DFT results

At the r²SCAN on HSE06 geometries level, Sc on Al's site next to interstitial N in wurtzite AlN [P63mc] (charge 0, spin 1/2, about Cs symmetry, nucleus: Al with 4 N at 1.87 to 1.90 Å, 4.49 Å from the atom with the most spin, mean of 2 alike) shows a quadrupole coupling eQVzz/h of ²⁷Al of 2.08 MHz and a net spin on the atom (in its Voronoi cell) of 0.006 electrons.
According to DD-PBE0 on HSE06 geometries, a Cl dopant on an O site complexed with an Y dopant on an Al site (Cl_O–Y_Al) in corundum (Al2O3) (charge +2, spin 1/2, about C1 symmetry, nucleus: Al with 6 O at 1.84 to 1.98 Å, 1.87 Å from the atom with the most spin) has a quadrupole coupling eQVzz/h of ²⁷Al of -1.88 MHz and a net spin on the atom (in its Voronoi cell) of -0.007 electrons.